{"formula": "ordered GaP₀.₅As₀.₅", "sg": "P3m1, no. 156", "xc": "DFT-PBE", "a-axis lattice constant [angstrom]": 3.965, "cell parameter along the c axis [angstrom]": 6.531}
{"formula": "BiSb₃S₃Te₃", "sg": "Cm, no. 8", "xc": "HSE06@PBE", "computed band gap Eg [eV]": 0.32}
{"formula": "3R-MoS2", "sg": "R3m", "case": "sheet, 2 layers", "xc": "rSCAN", "harmonic mean of the directional hole effective masses [m₀]": 1.044}
{"formula": "CaSr₂AsBr₃", "sg": "P4/mmm, no. 123", "xc": "DFT-r2SCAN", "bulk modulus K [GPa]": 34}
{"formula": "ordered W₀.₂₅Mo₀.₇₅N", "sg": "P6̄m2, no. 187", "xc": "vdW-DF", "electronic density of states near the Fermi level (within about 0.4 eV) [states/eV per atom]": 0.387}
{"formula": "vacancy-ordered double perovskite Cs₂TeI₆(111) surface", "case": "13.4 Å film", "xc": "PBE0@PBE", "VBM depth below vacuum [eV]": 6.54}
{"formula": "NiLaBP(100) surface", "sg": "P4/nmm, no. 129", "case": "8.1 Å film", "xc": "DFT-PBE", "electronic density of states near the Fermi level (within about 0.2 eV) [states/eV per atom]": 0.421}
{"formula": "tetragonal GaAgS₂", "case": "Cd substituting for Ag, 12.5% Cd", "xc": "DFT-PBEsol", "a-axis lattice constant [angstrom]": 5.678, "⟨d⟩ from the doped site to its 4 NNs [angstrom]": 2.545, "relative change in mean atomic volume [%]": 1.837}
{"formula": "ordered Ga₀.₅Al₀.₅P(112̄0) surface", "sg": "P3m1, no. 156", "case": "9.6 Å film", "xc": "DFT-PBEsol", "conduction band minimum below the vacuum level [eV]": 4.06}
{"formula": "L10 AuCu", "sg": "P4/mmm", "case": "(110) surface, 16.0 Å film", "xc": "DFT (LDA)", "remark": "doubtful: it includes the strain energy of another functional's geometry", "surface formation energy [J/m^2]": 1.63}
{"formula": "cotunnite-type CaH2", "sg": "Pnma", "case": "Ba substituting for Ca, 1 in 8", "xc": "PBE+D3(BJ)", "remark": "doubtful: it includes the strain energy of another functional's geometry", "substitutional energy [eV]": 0.71}
{"formula": "SnZnSb₂(112̄0) surface", "sg": "R3m, no. 160", "case": "8.9 Å film", "xc": "DFT-PBEsol", "work function [eV]": 4.55}